Computed values

formula, symmetry, system, method, remark, result
Co2 Ga7 Mg3, "C2/c, monoclinic", -, DFT-PBEsol, -, resistivity rise at 300 K 0.36 % per K; resistivity at 77 K 6.3 μΩ cm; resistivity of 8nm wire along best of three axes at 300 K 41 μΩ cm; current weighted mean free path at 300 K 5.7 nm; Drude lifetime at 300 K 12 fs; electronic thermal conductivity by Wiedemann Franz at 300 K 19 W/(m K)
Ba2SrMoO6, I4/m, electrons, HSE06 + spin-orbit coupling, -, Seebeck coefficient at 300 K (doping 1e+18 per cm³) -559 μV/K; Seebeck coefficient at 300 K (doping 1e+19 per cm³) -362 μV/K; Seebeck coefficient at 300 K (doping 1e+20 per cm³) -179 μV/K; Seebeck coefficient at 300 K (doping 1e+21 per cm³) -62 μV/K
Bi1 Ga2 S4, "P4/nnc, tetragonal", at 600 K, DFT (r2SCAN), -, frequency below which heat is carried (50%) 32 cm-1; frequency below which heat is carried (90%) 105 cm-1
SrBi6O4(PO4)4, P-1, holes, r²SCAN + spin-orbit coupling, "The holes are so heavy that they may hop rather than move in bands, which the calculation assumes", Seebeck coefficient at 900 K (doping 1e+18 per cm³) 812 μV/K; Seebeck coefficient at 900 K (doping 1e+19 per cm³) 613 μV/K; Seebeck coefficient at 900 K (doping 1e+20 per cm³) 415 μV/K; Seebeck coefficient at 900 K (doping 1e+21 per cm³) 216 μV/K
Ga1 P1 S3 Se1, "P1, triclinic", at 600 K, DFT (r2SCAN), -, frequency below which heat is carried in 100 nm grains (50%) 51 cm-1; frequency below which heat is carried in 100 nm grains (90%) 102 cm-1
Bi1 La2 N1, "P4/nmm, tetragonal", -, r²SCAN+rVV10, "has imaginary modes; may be too low, without LO-TO splitting", highest phonon frequency 527 cm-1
Pd1 Th2, "I4/mcm, tetragonal", -, PBEsol + spin-orbit coupling, -, resistivity at 300 K (a) 73 μΩ cm; resistivity at 300 K (c) 62 μΩ cm
Bi1 Fe1 O1 Te2, "P1, triclinic", -, DFT (r2SCAN), has imaginary modes; without LO-TO splitting, highest zone-center phonon frequency 458 cm⁻¹
MgIn2Se2S2, R-3m, -, r²SCAN + spin-orbit coupling, -, undoped Seebeck coefficient with scattering by density of states (900 K) -846 μV/K
Mg2 N2 Zn1, "I4/mmm, tetragonal", -, r²SCAN + spin-orbit coupling, "The undoped crystal's own electrons and holes change the coefficient by 10 μV/K or more up to 10¹⁸ per cm³ at 600 K and up to 10¹⁹ at 900 K, and the second set's often at heavier doping and lower temperature too. Those values, of which some even have their sign reversed, hang on the gap, and on giving electrons and holes the same relaxation time. r2SCAN usually makes a gap too narrow. HSE06 gives these bands a gap of 1.33 eV", undoped carriers of each sign (600 K) 2.1e+17 per cm³; undoped carriers of each sign (900 K) 4.1e+18 per cm³
Ca4Mg[B4O6(OH)6](CO3)2, C2/m, electrons, HSE06 + spin-orbit coupling, -, Seebeck coefficient at 300 K (doping 1e+18 per cm³) -556 μV/K; Seebeck coefficient at 300 K (doping 1e+19 per cm³) -359 μV/K; Seebeck coefficient at 300 K (doping 1e+20 per cm³) -176 μV/K; Seebeck coefficient at 300 K (doping 1e+21 per cm³) -32 μV/K
Cu3 P1 S4, "I-42m, tetragonal", -, DFT (r2SCAN), -, largest longitudinal e 0.17 C/m²; largest longitudinal d 1.7 pC/N; largest shear d 3.1 pC/N; size of hydrostatic d 0.0 pC/N; largest longitudinal g 17.6 mV m/N; largest thickness coupling k2 0.2 %
Mo2 Se1 Te3, "P-6m2, hexagonal", at 600 K, r²SCAN+rVV10, -, median free path (heat carriers) 48 nm; median speed (heat carriers) 2.3 km/s; median lifetime (heat carriers) 18 ps
Fe2 Lu1 O4, "Pm, monoclinic", -, r²SCAN+U and HSE06, -, elastic constant (C11) 206 GPa; elastic constant (C12) 117 GPa; elastic constant (C13) 95.7 GPa; elastic constant (C22) 270 GPa; elastic constant (C23) 172 GPa; elastic constant (C33) 311 GPa
Lu2 O7 Ta2, "Fd-3m, cubic", electrons in the conduction band, r²SCAN + spin-orbit coupling, "The undoped crystal's own electrons and holes change the coefficient by 10 μV/K or more up to 10²¹ per cm³ at 300 K, up to 10²¹ at 600 K and up to 10²¹ at 900 K, and the second set's often at heavier doping and lower temperature too. Those values, of which some even have their sign reversed, hang on the overlap, and on giving electrons and holes the same relaxation time. r2SCAN can close a real gap. HSE06 gives these bands no gap", Seebeck coefficient at 600 K (doping 1e+18 per cm³) 10 μV/K; Seebeck coefficient at 600 K (doping 1e+19 per cm³) 9 μV/K; Seebeck coefficient at 600 K (doping 1e+20 per cm³) 5 μV/K; Seebeck coefficient at 600 K (doping 1e+21 per cm³) -32 μV/K
Sc2SiO5, I41/amd, at 600 K, DFT (r2SCAN), -, cubic forces at classical thermal displacements percent of harmonic 19; four phonon percent of heat carrying phonons scattering 15; tunnelling percent of conductivity 20